Calculated properties

With SevenNet-0 (machine-learned potential), we obtain for a neutral Au antisite on the Se site (AuSe) in AuRbSe (space group Cmcm, no. 63) (biaxially strained by +1.6% in the (100) plane, supercell of 24 atoms, pure-element chemical potentials) a formation energy of 1.93 eV. With LDA, we obtain for neutral interstitial As (As_{i}) in AlGa4InAs6 (space group P3m1, no. 156) (36-atom simulation cell, with respect to the elemental phases) (remark: doubtful: it includes the strain energy of another functional's geometry) a formation energy of 2.19 eV. Calculations on a neutral S antisite on the Te site (STe) in SnGeSTe (space group R3m, no. 160) (28-atom simulation cell, with respect to the elemental phases) with PBEsol yield a formation energy of -0.21 eV. Calculations on a neutral Si antisite on the Ge site (SiGe) (site 2 of 2) in Ge2SiN4 (space group Cc, no. 9) (28-atom simulation cell, with respect to the elemental phases) with PBEsol (remark: doubtful: it includes the strain energy of another functional's geometry) yield a formation energy of -2.19 eV. Calculations on a neutral Ti-on-Al antisite in Ti4GaAlC2 (space group P-6m2) (32-atom cell, from the pure elements) with SevenNet-l3i5 (machine-learned potential) yield a formation energy of 0.89 eV. Calculations on a neutral Hf monovacancy (VHf) in Hf2Ge (space group I4/mcm, no. 140) (Ge-rich limit, 24-atom supercell) with PET-MAD-S 1.6 (machine-learned potential) yield a formation energy of 2.17 eV. Calculations on a neutral N monovacancy (VN) (site 2 of 4) in TiHfN2 (space group P2/m, no. 10) (24-atom simulation cell, with respect to the elemental phases) with rev-vdW-DF2 (remark: doubtful: it includes the strain energy of another functional's geometry) yield a formation energy of 3.48 eV. With LDA, we obtain for a neutral O monovacancy (VO) (next to 4 Sn) in SnGeO2 (space group P4/nmm, no. 129) (32-atom simulation cell, with respect to the elemental phases) a formation energy of 4.10 eV. Calculations on a neutral H interstitial defect (H_{i}) in Sc7Mg (space group P-6m2, no. 187) (Sc-rich limit, 24-atom supercell) with SevenNet-l3i5 (machine-learned potential) yield a formation energy of -1.27 eV. Calculations on a neutral Se vacancy (next to 4 Cd) in CdZnSSe (space group P3m1) (32-atom cell, from the pure elements) with SCAN (remark: doubtful: it includes the strain energy of another functional's geometry) yield a formation energy of 2.59 eV. Calculations on a neutral Hf antisite on the Ta site (HfTa) in TaHfCN (space group R3m, no. 160) (28-atom simulation cell, with respect to the elemental phases) with PBEsol yield a formation energy of -1.19 eV. Calculations on a neutral Ge vacancy (next to 2 Ge, 1 Mo, 3 Si and 4 W) in W2Mo2Ge3Si5 (space group Pm) (24-atom cell, from the pure elements) with PBE (remark: doubtful: it includes the strain energy of another functional's geometry) yield a formation energy of 1.61 eV.